Simulation summary

At the rev-vdW-DF2 level, Si-terminated NbSi2(10-12) with one Nb atom 1.2 Å below the surface replaced by Ru shows a distance from Ru to the nearest Nb of 3.03 Å.